First-principles data

1. ordered Rb$_{0.5}$K$_{0.5}$MgF$_3$ in No. 225: r2SCAN (remark: doubtful: it includes the strain energy of another functional's geometry) mixing energy relative to KMgF$_3$ and RbMgF$_3$ in the Pm$\bar{3}$m structure 3.671 meV per atom